First-principles data

compound; space group; system; theory; longest Ra–X distance (X = first-shell neighbor) [Å]; mean transverse strain ε_trans [%]
RaAlInTe4; I222; +2.4% uniaxial strain along [100]; HSE06; 3.739; -0.604